rVV10 gives WV₃S₈ in P6̄m2, hexagonal a formation energy of -0.97 eV/atom.
DFT-PBEsol predicts that TiPSe in Immm, orthorhombic has a formation energy of -1.06 eV/atom.
hybrid DFT (HSE06) predicts that HfPbS₃Te in P3m1, trigonal (remark: doubtful: it includes the strain energy of another functional's geometry) has a formation energy of -0.80 eV/atom.
SevenNet-l3i5 (machine-learned potential) predicts that W3Ni2 in C2/m has a formation energy of 0.02 eV/atom.
DFT (r2SCAN) gives Sr₆Se₃TeS₂ in C2/m, monoclinic a formation energy of -2.33 eV/atom.
hybrid DFT (HSE06) gives HgMg3STe3 in P3m1 a formation energy of -0.93 eV/atom.
WC gives ScZnCoGa in F4̄3m, cubic a formation energy of -0.32 eV/atom.
hybrid DFT (HSE06) gives Ga₃Al₂Bi₃Sb₂ in C2, monoclinic a formation energy of -0.12 eV/atom.
DFT (LDA) gives Cd3ZnSe4 in R3m (remark: doubtful: it includes the strain energy of another functional's geometry) a formation energy of -0.54 eV/atom.
WC predicts that BaY₄Ca in P4/mmm, tetragonal has a formation energy of 0.10 eV/atom.
WC predicts that LiTlC in F-43m has a formation energy of 0.75 eV/atom.
mBEEF predicts that Hf₃TaPd₂ in P4mm, tetragonal has a formation energy of -0.46 eV/atom.
SevenNet-l3i5 (machine-learned potential) predicts that InAsS3Se in P1 has a formation energy of -0.20 eV/atom.
DFT (r2SCAN) predicts that MnInSn in Pmmm, orthorhombic has a formation energy of 0.03 eV/atom.
revTPSS gives Ba6ZrSe8 in Fm-3m (remark: doubtful: it includes the strain energy of another functional's geometry) a formation energy of -2.02 eV/atom.
r²SCAN+D3(BJ)-ATM gives NaSc₂BiO₆ in R3, rhombohedral a formation energy of -2.56 eV/atom.
DFT (r2SCAN) gives CoNiCu₂ in I4̄m2, tetragonal a formation energy of 0.11 eV/atom.
hybrid DFT (HSE06) gives Zr₂AgCd in P4/mmm, tetragonal a formation energy of -0.01 eV/atom.
SevenNet-l3i5 (machine-learned potential) predicts that Ca5NbO6 in C2/m has a formation energy of -2.58 eV/atom.
DFT-PBEsol predicts that Al₃GaSb₂Bi₂ in Fmm2, orthorhombic has a formation energy of -0.01 eV/atom.
hybrid DFT (HSE06) gives LiScRhSb in F-43m a formation energy of -1.07 eV/atom.
optB88-vdW gives Y₆Al₂C in Fm3̄m, cubic a formation energy of -0.40 eV/atom.
PBEsol+D4+SOC gives Ga₄PAsSb₂ in Pmm2, orthorhombic a formation energy of -0.16 eV/atom.
AM05 gives CaAlPO in P6₃mc, hexagonal (remark: doubtful: it includes the strain energy of another functional's geometry) a formation energy of -1.87 eV/atom.
DFT-PBEsol gives NbCo2Ti in Fm-3m a formation energy of -0.21 eV/atom.
TM predicts that Naples yellow in Imma, orthorhombic has a formation energy of -1.54 eV/atom.
DFT-PBEsol predicts that BaSrGe in F-43m has a formation energy of -0.48 eV/atom.
DFT (r2SCAN) predicts that Mo₂CuRh in I4/mmm, tetragonal has a formation energy of 0.09 eV/atom.
SevenNet-l3i5 (machine-learned potential) gives HfNbGaC in P3̄m1, trigonal a formation energy of -0.66 eV/atom.
r²SCAN+SOC gives InGaAl₃As₅ in Imm2, orthorhombic a formation energy of -0.54 eV/atom.
DFT-PBEsol predicts that Cs₂RbAgF₄ in Immm, orthorhombic has a formation energy of -2.19 eV/atom.
hybrid DFT (HSE06) predicts that Mg₂Y₃Sn in P3̄m1, trigonal has a formation energy of -0.41 eV/atom.